{"formula": "tetragonal BiOCl", "sg": "P4/nmm", "case": "atomically thin sheet, 2 layers thick", "xc": "PBE+D3(BJ)", "cleavage energy [J/m2]": 0.4}
{"formula": "beta-tin Si", "case": "(001) slab, t_film = 5.3 Å", "xc": "GGA-PBEsol", "work function [eV]": 4.2, "measured": "Si (Fd-3m): work function = 4.85 eV (single crystal, (001) face, 2x1 reconstructed clean surface)"}
{"formula": "CdZnTe2", "sg": "R3m", "xc": "MS2", "computed widest gap near the Fermi level [eV]": 0.886, "computed gap between filled and empty levels [eV]": 0.886}
{"formula": "hcp Ru", "sg": "P63/mmc", "case": "(0001) surface, 10.6 Å film", "xc": "r2SCAN+SOC", "density of states within about 0.2 eV of the Fermi level [states/eV per atom]": 1.086}
{"formula": "Sc3InAl2N6", "sg": "C2/m", "xc": "PET-OMat-S (machine-learned potential)", "volume [Å³/atom]": 11}
{"formula": "TiNi2Al3", "sg": "P-3m1", "xc": "DFT-LDA", "density of states within about 0.2 eV of the Fermi level [states/eV per atom]": 0.826}
{"formula": "Al4BSb5", "sg": "Imm2", "xc": "GGA-PBEsol", "longitudinal speed of sound in a polycrystal [km/s]": 4.789, "transverse speed of sound in a polycrystal [km/s]": 2.706, "elastic Debye temperature [K]": 299.4}
{"formula": "Hg2Zn3S4Se", "sg": "R3m", "case": "(11-20) slab, t_film = 4.0 Å", "xc": "GGA-PBEsol", "electron affinity [eV]": 3.8}